{"formula": "trigonal La-Pd-Pb compound LaPdPb", "sg": "P31m", "case": "Mg substitutional on Pb, 1 in 9", "xc": "vdW-DF2", "remark": "doubtful: it includes the strain energy of another functional's geometry", "ΔE_sub [eV]": -0.23}
{"formula": "trigonal Se6TaTe2W3", "sg": "P3m1", "case": "Cl substitutional on Se (site 6 of 6), 1 in 18", "xc": "HSE06+D3(BJ)", "ΔE_sub [eV]": 1.35}
{"formula": "CdI2-type HfS2", "case": "Mn substitutional on Hf, 1 in 9", "xc": "rVV10", "ΔE_sub [eV]": 3.53}
{"formula": "cubic Rh-Pd compound RhPd7", "sg": "Fm-3m", "case": "Cu substitutional on Rh, 1 in 4", "xc": "PBEsol", "ΔE_sub [eV]": -0.27}
{"formula": "monoclinic BaMgS4Si", "sg": "P21/m", "case": "Al substitutional on Mg, 1 in 4", "xc": "PBEsol", "remark": "doubtful", "ΔE_sub [eV]": 2.23}
{"formula": "tetragonal Y2IrNi3As4 (yttrium iridium nickel arsenide)", "sg": "P-4m2", "case": "Pb substitutional on As (site 1 of 3), 1 in 16", "xc": "LAK", "remark": "doubtful: it includes the strain energy of another functional's geometry", "ΔE_sub [eV]": 2.12}
{"formula": "orthorhombic Sr2CuO3 (strontium copper oxide)", "sg": "Immm", "case": "Na substitutional on Sr, 1 in 10", "xc": "HSE06", "ΔE_sub [eV]": 2.86}
{"formula": "MgZn3O4", "sg": "Cmmm", "case": "Sn substituting for Zn (site 2 of 2), 1 in 12", "xc": "PBEsol", "ΔE_sub [eV]": 2.33}
{"formula": "NiAs-type ScTe", "sg": "P63/mmc", "case": "Ti substitutional on Sc, 1 in 18", "xc": "BEEF-vdW", "ΔE_sub [eV]": 1.16}
{"formula": "monoclinic Mn-Ga compound Mn3Ga", "sg": "P21/m", "case": "Al substitutional on Ga, 1 in 8", "xc": "MACE-MPA-0 (machine-learned potential)", "remark": "doubtful", "ΔE_sub [eV]": -0.17}
{"formula": "NiGaSn", "sg": "F-43m", "case": "In substituting for Ga, 1 in 8", "xc": "r²SCAN", "ΔE_sub [eV]": 0.29}
{"formula": "triclinic GaPSe3Te", "sg": "P1", "case": "Si substitutional on Ga, 1 in 6", "xc": "PBEsol", "ΔE_sub [eV]": 1.12}
{"formula": "In3AlAs4", "sg": "Pm", "case": "Cd substituting for Al (site 1 of 2), 1 in 4", "xc": "PBEsol", "remark": "doubtful", "ΔE_sub [eV]": 1.08}
{"formula": "cubic Cs2UBr6 (cesium uranium bromide)", "sg": "Fm-3m", "case": "Ta substitutional on U, 1 in 4", "xc": "PET-OMat-S (machine-learned potential)", "ΔE_sub [eV]": 2.57}
{"formula": "TaCuZn2", "sg": "P4mm", "case": "In substituting for Zn (next to 4 Ta and 8 Zn), 1 in 16", "xc": "PBEsol", "ΔE_sub [eV]": 0.48}
{"formula": "CuAu-ordered CuInS2", "sg": "P-4m2", "case": "Ni substitutional on In, 1 in 8", "xc": "PET-OMat-S+D3(BJ) (machine-learned potential)", "ΔE_sub [eV]": 1.19}
{"formula": "monoclinic ScInTe3 (scandium indium telluride)", "sg": "Cc", "case": "Y substitutional on Sc, 1 in 6", "xc": "MS-PBEl", "remark": "doubtful: it includes the strain energy of another functional's geometry", "ΔE_sub [eV]": -0.51}
{"formula": "tetragonal Y-Pd-Ag compound Y3PdAg2", "sg": "P4/mmm", "case": "Pt substitutional on Pd, 1 in 4", "xc": "r²SCAN", "ΔE_sub [eV]": -0.90}
{"formula": "cubic Pd-In compound PdIn", "sg": "Pm-3m", "case": "Pt substitutional on In, 1 in 16", "xc": "HSE06", "remark": "doubtful", "ΔE_sub [eV]": 0.63}
{"formula": "monoclinic Ba2ZnO3 (barium zinc oxide)", "sg": "C2/c", "case": "B substitutional on Zn, 1 in 4", "xc": "r²SCAN", "ΔE_sub [eV]": 0.05}
{"formula": "tetragonal V-Fe-Ga compound VFe6Ga", "sg": "P4/mmm", "case": "Zn substitutional on Ga, 1 in 4", "xc": "PET-OMat-S (machine-learned potential)", "ΔE_sub [eV]": 0.59}
{"formula": "fluorite-type PtSn2", "case": "Ge substitutional on Pt, 1 in 8", "xc": "PBEsol", "remark": "doubtful", "ΔE_sub [eV]": 2.43}
{"formula": "HfNiP", "sg": "P-6m2", "case": "Cu substituting for Ni, 1 in 12", "xc": "MACE-MPA-0 (machine-learned potential)", "ΔE_sub [eV]": 1.12}
{"formula": "triclinic CuO4W", "case": "Y substitutional on W, 1 in 4", "xc": "HSE06", "remark": "not the ground state", "ΔE_sub [eV]": 3.29}
{"formula": "tetragonal AtCs4O5", "sg": "I4", "case": "N substitutional on O (site 2 of 2), 1 in 15", "xc": "HSE06", "remark": "doubtful: it includes the strain energy of another functional's geometry", "ΔE_sub [eV]": 4.23}
{"formula": "MgRh3B", "sg": "C2", "case": "Cd substituting for Mg, 1 in 6", "xc": "optB86b-vdW", "remark": "doubtful: it includes the strain energy of another functional's geometry", "ΔE_sub [eV]": 0.97}
{"formula": "cubic Co-Cu-Al compound CoCuAl", "sg": "F-43m", "case": "Cd substitutional on Cu, 1 in 16", "xc": "MACE-MPA-0 (machine-learned potential)", "ΔE_sub [eV]": 1.09}
{"formula": "ScNiZn4", "sg": "Pmma", "case": "Mn substituting for Sc, 1 in 4", "xc": "r²SCAN", "ΔE_sub [eV]": 1.70}
{"formula": "trigonal ordered Hf0.75Ti0.25S0.5Se1.5", "sg": "P3m1", "case": "As substitutional on Se (site 4 of 6), 1 in 18", "xc": "rVV10", "ΔE_sub [eV]": 1.91}
{"formula": "hexagonal Ta3FeS6 (tantalum iron sulfide)", "sg": "P6322", "case": "Co substitutional on Fe, 1 in 4", "xc": "r²SCAN", "remark": "doubtful: the cell isn't fully relaxed", "ΔE_sub [eV]": -0.30}
{"formula": "rhombohedral GaS3Se4Y8", "sg": "R-3m", "case": "I substitutional on Se (site 2 of 2), 1 in 8", "xc": "PET-MAD-S 1.6 (machine-learned potential)", "ΔE_sub [eV]": 2.25}
{"formula": "monoclinic In-Sn-Bi compound In2SnBi2", "sg": "C2/m", "case": "Mg substitutional on In (2-fold site), 1 in 12", "xc": "BEEF-vdW", "remark": "doubtful: it includes the strain energy of another functional's geometry", "ΔE_sub [eV]": -0.09}